DFT results

| crystal | space group | functional | remark | fraction of the bulk semilocal band gap retained at the surface [%] |
|---|---|---|---|---|
| GaAlAsP | I2₁2₁2₁, No. 24 | derived from a search for surface states (r2SCAN) | may differ on a face or cut of like energy | 77 |